Simulation summary

HSE06 gives Ti3MgO7 (P-1, #2) a theoretical band gap of 4.3 eV.